compound, symmetry, theory, remark, highest optical phonon frequency at Γ [1/cm]
V6WSi, Pm-3, HSEsol, without LO-TO splitting, 329
Zr₂TiGe, Cmcm, PBEsol, without LO-TO splitting, 248